DFT results

HSE06 on r²SCAN+rVV10 geometries predicts that antipolar orthorhombic (Pbca) Hf0.5Zr0.5O2 with Sc on 6.25% of the cation sites and compensating vacancies on 1.56% of the O sites (clamped to the polar phase's (111) plane at +1% biaxial strain, in its own lowest orientation, one quasi-random Hf15Zr15Sc2O63 cell) (remark: not checked against measurements) has an energy of the highest filled state with respect to the polar Pca2_1 film's, with the anions as the alignment reference of -0.09 eV and a CBO with respect to the polar Pca21 film, aligned at the anions of 0.04 eV.
HSE06 on r²SCAN+rVV10 geometries gives Sr-doped tetragonal (P42/nmc) ZrO$_2$ with Sr on 3.12% of cation sites and compensating vacancies on 1.56% of O sites (ε$_{xx}$ = ε$_{yy}$ = +1% referred to the polar phase's (111) plane, this phase's own lowest-energy orientation, one SQS realization, Zr$_{31}$SrO$_{63}$) (remark: not checked against measurements) an energy of the highest filled state with respect to the polar Pca2_1 film's, with the anions as the alignment reference of -0.04 eV and a CBO with respect to the polar Pca21 film, aligned at the anions of 0.46 eV.
HSE06 on r²SCAN+rVV10 geometries gives cerium-doped tetragonal-phase HfO$_2$ (P42/nmc), doping level 6.25% of cation sites (ε$_{xx}$ = ε$_{yy}$ = +3% referred to the polar phase's (111) plane, this phase's own lowest-energy orientation, one SQS realization, Hf$_{30}$Ce$_2$O$_{64}$) (remark: not checked against measurements; the tetragonal cell is distorted, and is tetragonal only on average) an energy of the highest filled state with respect to the polar Pca2_1 film's, with the anions as the alignment reference of -0.06 eV and a CBO with respect to the polar Pca21 film, aligned at the anions of 0.00 eV.
HSE06 on r²SCAN+rVV10 geometries gives antipolar o-ZrO$_2$ (Pbca) with 6.25% Sc cation substitution compensated by 1.56% vacancies on the O sublattice (ε$_{xx}$ = ε$_{yy}$ = +2% referred to the polar phase's (111) plane, this phase's own lowest-energy orientation, one SQS realization, Zr$_{30}$Sc$_2$O$_{63}$) (remark: not checked against measurements) an energy of the highest filled state with respect to the polar Pca2_1 film's, with the anions as the alignment reference of -0.07 eV and a CBO with respect to the polar Pca21 film, aligned at the anions of 0.02 eV.
HSE06 on r²SCAN+rVV10 geometries predicts that monoclinic (P21/c) HfO2 (clamped to the polar phase's (111) plane at -2% biaxial strain, in its own lowest orientation) (remark: not checked against measurements; the monoclinic phase is strongly distorted) has an energy of the highest filled state with respect to the polar Pca2_1 film's, with the anions as the alignment reference of -0.12 eV and a CBO with respect to the polar Pca21 film, aligned at the anions of -0.01 eV.
HSE06 on r²SCAN+rVV10 geometries gives the nonpolar orthorhombic Pbcn polymorph of HfO$_2$ at an Si cation fraction of 6.25% (ε$_{xx}$ = ε$_{yy}$ = 0% referred to the polar phase's (001) plane, this phase's own lowest-energy orientation, one SQS realization, Hf$_{30}$Si$_2$O$_{64}$) (remark: not checked against measurements) an energy of the highest filled state with respect to the polar Pca2_1 film's, with the anions as the alignment reference of -0.09 eV and a CBO with respect to the polar Pca21 film, aligned at the anions of -0.26 eV.
HSE06 on r²SCAN+rVV10 geometries gives Ti-doped monoclinic HfO$_2$ (P21/c) with 6.25% of cation sites substituted (ε$_{xx}$ = ε$_{yy}$ = +3% referred to the polar phase's (111) plane, this phase's own lowest-energy orientation, one SQS realization, Hf$_{30}$Ti$_2$O$_{64}$) (remark: not checked against measurements) an energy of the highest filled state with respect to the polar Pca2_1 film's, with the anions as the alignment reference of -0.08 eV and a CBO with respect to the polar Pca21 film, aligned at the anions of 0.01 eV.
HSE06 on r²SCAN+rVV10 geometries predicts that antipolar orthorhombic Pbca Hf$_{0.5}$Zr$_{0.5}$O$_2$ with a germanium cation fraction of 6.25% (ε$_{xx}$ = ε$_{yy}$ = 0% referred to the polar phase's (001) plane, this phase's own lowest-energy orientation, one SQS realization, Hf$_{15}$Zr$_{15}$Ge$_2$O$_{64}$) (remark: not checked against measurements) has an energy of the highest filled state with respect to the polar Pca2_1 film's, with the anions as the alignment reference of 0.13 eV and a CBO with respect to the polar Pca21 film, aligned at the anions of -0.34 eV.
HSE06 on r²SCAN+rVV10 geometries predicts that polar orthorhombic (Pca21) HfO$_2$ with Al on 6.25% of the cation sites and compensating vacancies on 1.56% of the O sites (ε$_{xx}$ = ε$_{yy}$ = +2% referred to the polar phase's (111) plane, this phase's own lowest-energy orientation, one SQS realization, Hf$_{30}$Al$_2$O$_{63}$) (remark: not checked against measurements) has an energy of the highest filled state with respect to the polar Pca2_1 film's, with the anions as the alignment reference of 0.00 eV and a CBO with respect to the polar Pca21 film, aligned at the anions of 0.00 eV.
HSE06 on r²SCAN+rVV10 geometries gives La-doped tetragonal (P42/nmc) Hf$_{0.5}$Zr$_{0.5}$O$_2$ with La on 6.25% of cation sites and compensating vacancies on 1.56% of O sites (ε$_{xx}$ = ε$_{yy}$ = +1% referred to the polar phase's (111) plane, this phase's own lowest-energy orientation, one SQS realization, Hf$_{15}$Zr$_{15}$La$_2$O$_{63}$) (remark: not checked against measurements; the tetragonal cell is distorted, and is tetragonal only on average) an energy of the highest filled state with respect to the polar Pca2_1 film's, with the anions as the alignment reference of -0.01 eV and a CBO with respect to the polar Pca21 film, aligned at the anions of 0.55 eV.
HSE06 on r²SCAN+rVV10 geometries predicts that Pca2₁ ZrO$_2$ with Y on 6.25% and Ta on 6.25% of the cation sites (ε$_{xx}$ = ε$_{yy}$ = +2% referred to the polar phase's (001) plane, this phase's own lowest-energy orientation, one SQS realization, Zr$_{28}$Y$_2$Ta$_2$O$_{64}$) (remark: not checked against measurements) has an energy of the highest filled state with respect to the polar Pca2_1 film's, with the anions as the alignment reference of -0.02 eV and a CBO with respect to the polar Pca21 film, aligned at the anions of -0.01 eV.
HSE06 on r²SCAN+rVV10 geometries predicts that antipolar o-ZrO$_2$ (Pbca) with 3.12% Ba cation substitution compensated by 1.56% vacancies on the O sublattice (ε$_{xx}$ = ε$_{yy}$ = -2% referred to the polar phase's (111) plane, this phase's own lowest-energy orientation, one SQS realization, Zr$_{31}$BaO$_{63}$) (remark: not checked against measurements) has an energy of the highest filled state with respect to the polar Pca2_1 film's, with the anions as the alignment reference of -0.06 eV and a CBO with respect to the polar Pca21 film, aligned at the anions of 0.00 eV.
HSE06 on r²SCAN+rVV10 geometries predicts that Ba-doped tetragonal (P42/nmc) HfO$_2$ with Ba on 3.12% of cation sites and compensating vacancies on 1.56% of O sites (ε$_{xx}$ = ε$_{yy}$ = +1% referred to the polar phase's (001) plane, this phase's own lowest-energy orientation, one SQS realization, Hf$_{31}$BaO$_{63}$) (remark: not checked against measurements; the tetragonal cell is distorted, and is tetragonal only on average) has an energy of the highest filled state with respect to the polar Pca2_1 film's, with the anions as the alignment reference of -0.11 eV and a CBO with respect to the polar Pca21 film, aligned at the anions of 0.34 eV.
HSE06 on r²SCAN+rVV10 geometries gives antipolar orthorhombic Pbca ZrO$_2$ with a cerium cation fraction of 6.25% (ε$_{xx}$ = ε$_{yy}$ = -2% referred to the polar phase's (001) plane, this phase's own lowest-energy orientation, one SQS realization, Zr$_{30}$Ce$_2$O$_{64}$) (remark: not checked against measurements) an energy of the highest filled state with respect to the polar Pca2_1 film's, with the anions as the alignment reference of -0.15 eV and a CBO with respect to the polar Pca21 film, aligned at the anions of -0.13 eV.
HSE06 on r²SCAN+rVV10 geometries predicts that polar orthorhombic (Pca21) HfO$_2$ with Sr on 3.12% of the cation sites and compensating vacancies on 1.56% of the O sites (ε$_{xx}$ = ε$_{yy}$ = +3% referred to the polar phase's (001) plane, this phase's own lowest-energy orientation, one SQS realization, Hf$_{31}$SrO$_{63}$) (remark: not checked against measurements) has an energy of the highest filled state with respect to the polar Pca2_1 film's, with the anions as the alignment reference of -0.14 eV and a CBO with respect to the polar Pca21 film, aligned at the anions of 0.09 eV.
HSE06 on r²SCAN+rVV10 geometries predicts that antipolar o-HfO$_2$ (Pbca) with 3.12% Ca cation substitution compensated by 1.56% vacancies on the O sublattice (ε$_{xx}$ = ε$_{yy}$ = +3% referred to the polar phase's (111) plane, this phase's own lowest-energy orientation, one SQS realization, Hf$_{31}$CaO$_{63}$) (remark: not checked against measurements) has an energy of the highest filled state with respect to the polar Pca2_1 film's, with the anions as the alignment reference of -0.04 eV and a CBO with respect to the polar Pca21 film, aligned at the anions of 0.48 eV.
HSE06 on r²SCAN+rVV10 geometries gives Y-doped tetragonal (P42/nmc) Hf$_{0.5}$Zr$_{0.5}$O$_2$ with Y on 6.25% of cation sites and compensating vacancies on 1.56% of O sites (ε$_{xx}$ = ε$_{yy}$ = +1% referred to the polar phase's (001) plane, this phase's own lowest-energy orientation, one SQS realization, Hf$_{15}$Zr$_{15}$Y$_2$O$_{63}$) (remark: not checked against measurements; the tetragonal cell is distorted, and is tetragonal only on average) an energy of the highest filled state with respect to the polar Pca2_1 film's, with the anions as the alignment reference of -0.07 eV and a CBO with respect to the polar Pca21 film, aligned at the anions of 0.74 eV.
HSE06 on r²SCAN+rVV10 geometries gives monoclinic (P21/c) ZrO2 with Mg on 3.12% of the cation sites and compensating vacancies on 1.56% of the O sites (clamped to the polar phase's (001) plane at -3% biaxial strain, in its own lowest orientation, one quasi-random Zr31MgO63 cell) (remark: not checked against measurements) an energy of the highest filled state with respect to the polar Pca2_1 film's, with the anions as the alignment reference of -0.10 eV and a CBO with respect to the polar Pca21 film, aligned at the anions of -0.04 eV.
HSE06 on r²SCAN+rVV10 geometries predicts that antipolar o-ZrO$_2$ (Pbca) with 6.25% Y cation substitution compensated by 1.56% vacancies on the O sublattice (ε$_{xx}$ = ε$_{yy}$ = -1% referred to the polar phase's (001) plane, this phase's own lowest-energy orientation, one SQS realization, Zr$_{30}$Y$_2$O$_{63}$) (remark: not checked against measurements) has an energy of the highest filled state with respect to the polar Pca2_1 film's, with the anions as the alignment reference of -0.11 eV and a CBO with respect to the polar Pca21 film, aligned at the anions of -0.04 eV.
HSE06 on r²SCAN+rVV10 geometries predicts that Ca-doped tetragonal (P42/nmc) Hf$_{0.5}$Zr$_{0.5}$O$_2$ with Ca on 3.12% of cation sites and compensating vacancies on 1.56% of O sites (ε$_{xx}$ = ε$_{yy}$ = -3% referred to the polar phase's (001) plane, this phase's own lowest-energy orientation, one SQS realization, Zr$_{16}$Hf$_{15}$CaO$_{63}$) (remark: not checked against measurements) has an energy of the highest filled state with respect to the polar Pca2_1 film's, with the anions as the alignment reference of 0.01 eV and a CBO with respect to the polar Pca21 film, aligned at the anions of 0.33 eV.
HSE06 on r²SCAN+rVV10 geometries gives Ti-doped monoclinic ZrO$_2$ (P21/c) with 6.25% of cation sites substituted (ε$_{xx}$ = ε$_{yy}$ = 0% referred to the polar phase's (001) plane, this phase's own lowest-energy orientation, one SQS realization, Zr$_{30}$Ti$_2$O$_{64}$) (remark: not checked against measurements) an energy of the highest filled state with respect to the polar Pca2_1 film's, with the anions as the alignment reference of -0.08 eV and a CBO with respect to the polar Pca21 film, aligned at the anions of -0.02 eV.
HSE06 on r²SCAN+rVV10 geometries predicts that Mg-doped tetragonal (P42/nmc) HfO$_2$ with Mg on 3.12% of cation sites and compensating vacancies on 1.56% of O sites (ε$_{xx}$ = ε$_{yy}$ = -2% referred to the polar phase's (001) plane, this phase's own lowest-energy orientation, one SQS realization, Hf$_{31}$MgO$_{63}$) (remark: not checked against measurements) has an energy of the highest filled state with respect to the polar Pca2_1 film's, with the anions as the alignment reference of -0.10 eV and a CBO with respect to the polar Pca21 film, aligned at the anions of 0.50 eV.
HSE06 on r²SCAN+rVV10 geometries predicts that monoclinic Hf$_{0.5}$Zr$_{0.5}$O$_2$, space group P21/c, doped with magnesium (3.12% of cation sites) and containing 1.56% compensating oxygen vacancies (ε$_{xx}$ = ε$_{yy}$ = +2% referred to the polar phase's (111) plane, this phase's own lowest-energy orientation, one SQS realization, Zr$_{16}$Hf$_{15}$MgO$_{63}$) (remark: not checked against measurements) has an energy of the highest filled state with respect to the polar Pca2_1 film's, with the anions as the alignment reference of -0.15 eV and a CBO with respect to the polar Pca21 film, aligned at the anions of -0.08 eV.
HSE06 on r²SCAN+rVV10 geometries gives antipolar orthorhombic (Pbca) ZrO2 (clamped to the polar phase's (001) plane at +2% biaxial strain, in its own lowest orientation) (remark: not checked against measurements) an energy of the highest filled state with respect to the polar Pca2_1 film's, with the anions as the alignment reference of -0.13 eV and a CBO with respect to the polar Pca21 film, aligned at the anions of -0.30 eV.
HSE06 on r²SCAN+rVV10 geometries predicts that polar orthorhombic (Pca21) ZrO$_2$ with Ca on 3.12% of the cation sites and compensating vacancies on 1.56% of the O sites (ε$_{xx}$ = ε$_{yy}$ = -3% referred to the polar phase's (001) plane, this phase's own lowest-energy orientation, one SQS realization, Zr$_{31}$CaO$_{63}$) (remark: not checked against measurements) has an energy of the highest filled state with respect to the polar Pca2_1 film's, with the anions as the alignment reference of -0.12 eV and a CBO with respect to the polar Pca21 film, aligned at the anions of -0.10 eV.